With DFT-HSE06, we obtain for Ni2Zn3Ge (Fd-3m) a calculated electronic band gap of 0.00 eV.